1. wurtzite GaN with Mg on 37.5% of the cation sites and Mo on 12.5% of the cation sites, stress-free, one quasi-random Ga24Mg18Mo6N48 cell: r2SCAN (remark: not checked against measurements) lattice constant a 3.299 Å, lattice constant c 5.213 Å
2. amorphous InZnO_x (In/Zn = 1/2), Zn atom (bonded to 4 O; 3.62 Å from the defect) at an O vacancy holding two H (charge +2; as one H on metal and a hydroxyl; the missing O was bonded to 2 In and 1 Zn; nearest metals Zn at 1.9 Å, In at 2.0 Å, In at 2.0 Å, In at 3.2 Å and Zn at 3.9 Å): HSE06 on r²SCAN geometries (remark: such values missed their lab check; a learned potential made the glass) quadrupole coupling C_Q of ⁶⁷Zn 18.1 MHz
3. HfZrO4 in Pc, Sc on Hf's site next to interstitial H, polar orthorhombic phase, Hf and Zr in alternate (001) planes, charge -1, spin 1/2, about C1 symmetry, nucleus: O with 2 Hf at 2.11 to 2.27 Å and 2 Zr at 2.14 to 2.23 Å, 2.23 Å from the atom with the most spin: DD-PBE0 on HSE06 geometries (remark: this charge is never the stable one) isotropic ¹⁷O hyperfine coupling a -11.4 MHz, axial ¹⁷O hyperfine coupling b (A∥ = a + 2b) -5.86 MHz, net spin on the atom (in its Voronoi cell) 0.055 electrons
4. clean GaN:Si (10-10) (one Si on the closest like outermost-layer site not bonded to the site of interest), reaction Ga(CH3)3(g) → Ga(CH3)2* + CH3* (dissociative adsorption; Ga(CH3)2 goes to the N atom and CH3 to the Ga atom) at two bonded surface atoms (bare Ga and bare N), lateral cell area of 1.32 nm²: r²SCAN+rVV10 zero-point correction to the reaction energy (from the separated reactants to the product) 0.07 eV
5. NH$_{2}$/NH-terminated β-Si$_{3}$N$_{4}$(0001) (6.0 NH$_{2}$ nm⁻², 6.0 NH nm⁻²), band of the symmetric N-H stretch of NH2 bonded to Hf (the higher in wavenumber of 2 such; one mode per cell) at the reacting site after the step N-H* + N-Hf(NH2)3* → (N)2Hf(NH2)2* + NH3 (earlier: HfCl4 binds at N-H and loses Cl as HCl, then NH3 replaces the grafted group's Cl with NH2, releasing HCl (three times)), A$_{cell}$ = 1.5 nm²: PBEsol (remark: not checked against measurements; the product may have lower forms) infrared intensity (per cell, field normal to the surface) 1.1 km/mol
6. Re in P63/mmc, Sc migration by the vacancy mechanism, on Re's site, paired with a vacancy of Re: RPBE on r²SCAN geometries (remark: not checked against measurements) migration barrier (within the (001) plane) 1.57 eV, upper bound on the migration barrier (in all three dimensions) 1.67 eV, top of the highest hop in which the guest moves (above the lowest guest-vacancy pair) 0.10 eV, solute-vacancy binding energy (positive if they attract) 0.51 eV
7. pristine (0001) facet of hexagonal-phase La$_{2}$O$_{3}$, Cl atom (in Cl2HSi; bonded to Si, and to La of the surface; one of 2 alike) of reacted SiHCl3 (split into Cl2HSi (on La and O) and Cl (on La)), adsorbate coverage of 0.83 per nm²: r²SCAN+rVV10 (remark: other products may be lower) bond length Cl-Si 2.08 Å, bond length Cl-La (to the surface) 3.28 Å, height above the adsorbate-free surface's top heavy atom 2.7 Å
8. a-In–Ga–Zn–O with cation ratio In:Ga:Zn = 1:3:2, Zn atom (bonded to 4 O; 2.53 Å from the defect) at an O vacancy with one H 2.6 Å away (charge -1; as H on metal; the missing O was bonded to 1 Ga and 3 Zn; the metals nearest to the vacant site are Ga at 1.5 Å, Zn at 1.7 Å, Zn at 1.8 Å, Zn at 3.0 Å and Ga at 3.3 Å): HSE06 on r²SCAN geometries (remark: such values missed their lab check; a learned potential made the glass; metals trap two of the electrons, and in HSE06 such forms are almost never as stable as charge +1; the sign means little, as η is near 1) quadrupole coupling C_Q of ⁶⁷Zn 22.1 MHz